Calculated properties

| crystal | case | functional | remark | initial-state O 1s binding-energy shift (relative to its element's mean in the defect-free film) [eV] | initial-state O 1s binding-energy shift (relative to the same atom without the defect) [eV] |
|---|---|---|---|---|---|
| a-InGaZnO4 at a low density of 4.75 g/cm³ | O atom (bonded to 1 In, 1 Ga and 1 Zn; 3.23 Å from the defect) at an O vacancy holding one H (charge +1; as H on metal; the missing O was bonded to 2 In and 1 Ga; nearest metals Ga at 1.7 Å, In at 2.2 Å, In at 2.3 Å, Ga at 3.0 Å and Zn at 3.1 Å) | r2SCAN | not checked against measurements; a learned potential made the glass; without the cell's charged background, about 0.2 eV higher per unit of positive charge; with the core hole its sign may differ | 0.08 | -0.13 |
| amorphous In-Ga oxide (In:Ga = 2:1) | O atom (bonded to 2 In and 1 Ga; 2.39 Å from the defect) at interstitial H (charge -1; as a hydroxyl; nearest metals Ga at 2.4 Å, In at 2.6 Å, Ga at 2.8 Å, In at 3.0 Å and In at 3.1 Å) | r2SCAN | not checked against measurements; a learned potential made the glass; metals trap two of the electrons, and in HSE06 such forms are almost never as stable as charge +1; without the cell's charged background, about 0.2 eV higher per unit of positive charge; with the core hole its sign may differ | -0.50 | -0.24 |